DFT results

With DFT-r2SCAN, we obtain for monoclinic Sn2Cd2PAs3 (C2) (remark: doubtful: the gap is so narrow that the bands may be crossed or inverted) a computed band gap of 0.1 eV.